First-principles data

[r²SCAN] InGaZnO4 with an amorphous structure, O atom (bonded to 2 In and 1 Ga; 2.26 Å from the defect) at interstitial H (charge +1; as a hydroxyl; nearest metals Ga at 2.5 Å, In at 2.7 Å, In at 2.8 Å, Ga at 3.1 Å and In at 3.1 Å) (remark: not checked against measurements; a learned potential made the glass; without the cell's charged background, about 0.2 eV higher per unit of positive charge; with the core hole its sign may differ): initial-state oxygen 1s core-electron binding energy minus its mean value in the film without defects = 0.12 eV, O 1s binding energy shift in the initial-state approximation, relative to the same atom without the defect = 0.14 eV